Calculated properties

According to DFT-r2SCAN, the (110) surface of 3C-SiC [F-43m] (15.4 Å film, hydrogen-capped) has a conduction band minimum below the vacuum level of 3.19 eV.

At the HSE06@PBE level, InAl$_2$P$_3$ (11$\bar{2}$0) [P3m1] (5.9 Å thick film) shows a conduction band minimum below the vacuum level of 4.75 eV.

At the DFT-PBEsol level, the (11$\bar{2}$0) face of ZnSiN$_2$ (zinc silicon nitride) [R3m] (4.6 Å thick film) shows a conduction band minimum below the vacuum level of 4.56 eV.

In experiments on InP (F-43m), the electron affinity is 4.4 eV (300 K). At the PBE+D4 level, the (11-20) surface of wurtzite InP [P63mc] (4.1 Å film) shows a conduction band minimum below the vacuum level of 3.55 eV.

At the PW91 level, a sheet of WSSe (remark: doubtful) shows a conduction band minimum below the vacuum level of 4.26 eV.

Experiment gives AlAs (F-43m) an electron affinity of 3.5 eV (approximate value). At the PBE+D3(BJ) level, the (10-10) surface of wurtzite AlAs [P63mc] (13.8 Å film) shows a conduction band minimum below the vacuum level of 3.70 eV.

According to DFT-PBE, GeSi$_3$C$_3$Sn (11$\bar{2}$0) [P3m1] (6.7 Å thick film) has a conduction band minimum below the vacuum level of 4.06 eV.

In the lab, HfO2 (phase not stated) shows an electron affinity of 2.7 eV. According to DFT-r2SCAN, the (100) face of HfO$_2$ (hafnium oxide) [Pca2$_1$] (10.4 Å thick film) has a conduction band minimum below the vacuum level of 2.75 eV.

According to DFT (LDA), an isolated sheet of BiSbN$_2$F$_2$ [C2/c] (1-layer) has a conduction band minimum below the vacuum level of 5.05 eV.

According to DFT (LDA), an isolated sheet of BiSbSe$_3$ [R3m] (3-layer) (remark: doubtful) has a conduction band minimum below the vacuum level of 5.37 eV.

According to DFT (LDA), SnSiO$_4$ (010) [Cmmm] (9.6 Å thick film) has a conduction band minimum below the vacuum level of 5.78 eV.

According to WC, a thin film exposing the (11$\bar{2}$0) face of AlBAs$_2$ (slab thickness ca. 9 Å, Miller indices {110} referred to the underlying cubic lattice) has a conduction band minimum below the vacuum level of 4.55 eV.

At the rSCAN level, the (100) surface of lautite (CuAsS) [Pnma] (11.3 Å film) shows a conduction band minimum below the vacuum level of 4.22 eV.

At the revTPSS level, an isolated sheet of Al$_4$PN$_3$ shows a conduction band minimum below the vacuum level of 3.06 eV.

At the HSE06@PBE level, RbNaLi$_2$O$_2$ (100) [Pmn2$_1$] (3.4 Å thick film) shows a conduction band minimum below the vacuum level of 1.22 eV.

As measured, CdSe (hexagonal, P63mc) has an electron affinity of 4.95 eV. At the DFT-PBEsol level, hexagonal cadmium selenide (10$\bar{1}$0) (3.7 Å thick film) shows a conduction band minimum below the vacuum level of 3.87 eV.